First-principles data

Task: estimate the r2SCAN+rVV10 with the gap of HSE06, with independent particles result for CuBa₂O₃ (Immm, #71).
Answer: film's extinction coefficient k at 248 nm 0.38 and film's refractive index n at 248 nm 1.90

Task: estimate the r2SCAN, with independent particles result for PdNd₂Ge₃ (Pmm2, #25).
Answer: film's extinction coefficient k at 248 nm 2.32 and film's refractive index n at 248 nm 1.90